Simulation summary

Calculations on CaTi2N3 [Immm] with r2SCAN yield a shear modulus of 103 GPa, a tensile modulus of 259 GPa, a Poisson's coefficient ν of 0.26, a calculated density of 4.15 g/cm3, a bulk modulus of 176 GPa and a universal elastic anisotropy index of 1.1.
Calculations on MgAgAl3 [P2_1/m] with r2SCAN yield a ΔEf of -0.01 eV/atom.
Calculations on HfPd9Zn2 [P4/mmm] with r2SCAN (remark: metallic, and in good metals electrons carry most of the heat) yield a B/G of 3.37, a P-wave velocity VP of 4.55 km s⁻¹, a shear-wave speed cs of 2.10 km s⁻¹, an average acoustic velocity of 2.36 km s⁻¹, a ΘD of 285 K and an amorphous limit of the lattice thermal conductivity of 0.80 W/mK.
Calculations on C8H16BaN4O9S2 [P-1] with r²SCAN+rVV10 yield a ΔEf of -0.79 eV/atom.
With r2SCAN, we obtain for Rh2MoGa [P4/mmm] a g(EF) of 0.39 per eV per atom.
With r2SCAN, we obtain for YNiC [P4_2/mmc] a g(EF) of 0.36 per eV per atom.
Calculations on Sr5Ca3Mn5Ti3O24 [P1] with r²SCAN+U yield an electron DOS mass mde of 1.3 m₀, a Nc at 300 K of 3.9e+19 cm^-3, an energy separation to the next conduction band of the same spin of 0.18 eV, an E_CBM(opposite spin) − E_CBM of 0.00 eV, a hole mass of 2.5 m₀ and a density-of-states mass md* for holes of 4.2 m₀.
Calculations on LaMn10Si2 [C2] with r2SCAN yield a maximum ρλ over the transport axes of 45.0 ×10⁻¹⁶ Ω m².
Calculations on VRe2O9 [Cmc2_1] with r²SCAN+U+rVV10 yield a ΔEf of -1.90 eV/atom.
Calculations on AgNbF6 [R-3] with r2SCAN yield a nearest-neighbour Nb–F distance of 1.91 Å and a nearest-neighbour Ag–F distance of 2.44 Å.
Calculations on Ag3Ga2Sn [Cmcm] with r2SCAN yield a maximum ρλ over the transport axes of 13.9 ×10⁻¹⁶ Ω m².
With r²SCAN+rVV10, we obtain for Ag2HgSnTe3S [Cm] a 5p orbital population per Sn atom (occupied states) of 2.1, a 5s orbital population per Te atom (occupied states) of 1.8, a band center ε_5s − E_VBM of occupied Te states of -11.38 eV, a 5p orbital population per Te atom (occupied states) of 4.6, a band center ε_5p − E_VBM of occupied Te states of -2.67 eV and a 3p orbital population per S atom (occupied states) of 4.8.